Computed values

compound & case & method & remark & shortest bond length Si-N [Å] & longest bond length Si-N [Å] & bond length Si-O (to the adsorbate) [Å] \\
\hline
NH2/NH-terminated a-Si3N4 (4.3 NH2 nm⁻², 4.3 NH nm⁻²) & surface Si atom (bonded to 3 N, and to O of the adsorbate; 2.3 Å below the adsorbate-free surface's top heavy atom) beside reacted benzaldehyde (inserted into a surface Si-N bond), θ = 0.86 nm⁻² & r²SCAN+rVV10 & one small patch, and a learned potential made the glass; the surface is metastable, as it has a lower form; other products may be lower & 1.68 & 1.70 & 1.67 \\